Calculated properties

Q: What does BEEF-vdW give for Lu substituting for Cd in CdSe (Fm-3m) (1 in 16)?
A: The energy of substitution is -3.44 eV.

Q: What does r2SCAN meta-GGA give for a neutral missing N atom (V<sub>N</sub>) (next to 1 Ta and 5 Zr) in Zr<sub>3</sub>TaN<sub>2</sub> (Cmcm) (24-atom cell, from the pure elements)?
A: The ΔE<sub>f</sub> is 4.17 eV.

Q: What does r2SCAN meta-GGA give for Cr<sub>3</sub>Rh<sub>7</sub> (C2/m) (remark: not the ground state)?
A: The magnetization M is 0.58 Bohr magnetons per atom.

Task: estimate the DFT (PBEsol) result for a K substitutional on Sr (K<sub>Sr</sub>) in SrBiAs (C2/c) (1 in 10).
Answer: unit-cell edge length a 4.527 Å, cell length b 18.26 Å, length of lattice vector c 4.282 Å, mean distance between the dopant and its 10 nearest neighbours 3.467 Å and per-atom volume change ΔV/V<sub>0</sub> 0.597 %